DFT results

crystal, system, method, remark, 0→1 transition wavenumber (Morse oscillator estimate) [cm^-1]
amorphous SiO₂ with a surface OH density of 4.1 nm⁻², "band of the O-H stretch of hydrogen-bonded OH bonded to Si (the lower in wavenumber of 2 such; one mode per cell) at the reacting site before the step (O)2Hf(NEtMe)2* + H2O → (O)2Hf(NEtMe)(OH)* + HNEtMe (earlier: Hf(NEtMe)4 binds at O-H and loses NEtMe as HNEtMe, then the grafted group loses NEtMe as HNEtMe to another O-H), in-plane cell area of 1.5 nm²", r2SCAN+rVV10, "such values missed their lab check in r2SCAN+rVV10; one small patch, and a learned potential made the glass; rough for a hydrogen-bonded group", 3242
hydroxylated α-Al₂O₃(0001) surface with 15.3 bridging OH groups per nm², "band of the O-H stretch of hydrogen-bonded OH bonded to two Al (3 modes per cell) at the reacting site after the step O-H* + SiCl4 → O-SiCl3* + HCl, in-plane cell area of 1.4 nm²", r2SCAN+rVV10, such values missed their lab check in r2SCAN+rVV10; the product may have lower forms; rough for a hydrogen-bonded group, 3590
"4H-SiC(0001), with one OH on each top Si atom", "band of the O-H stretch of hydrogen-bonded OH bonded to Si (the highest in wavenumber of 3 such; 3 modes per cell) at the reacting site after the step O-H* + HfCl4 → O-HfCl3* + HCl, 1.0 nm² cell", r2SCAN+rVV10, an idealized termination; the product may have lower forms; rough for a hydrogen-bonded group, 3476